## reaction Mo(CH2CHCH2)Cp(CO)2* → Mo(CH2CHCH2)(CO)2* + (Cp)* on Mo(110) precovered with 11.4 H per nm², A = 1.75 nm²
harmonic transition-state theory on RPBE//rev-vdW-DF2 results
remark: a lower path may have been missed; only an estimate, as no saddle converged; may be too fast, as any rise to the separated fragments isn't counted; DFT didn't follow the whole path
log10 of the probability of reaction per impinging gas molecule at 300 °C, provided the layer does not block it: -34.7

## NH3* dissociation to NH2* and H* on the Ru(0001) surface at a Cp precoverage of 1.3 nm⁻², A = 1.59 nm²
harmonic transition-state theory on optB88-vdW//rev-vdW-DF2 results
remark: the same calculation in rev-vdW-DF2 missed its lab check on clean surfaces' barriers; any barrier to entering the layer is left out
log10 of the probability of reaction per impinging gas molecule at 300 °C, provided the layer does not block it: -3.3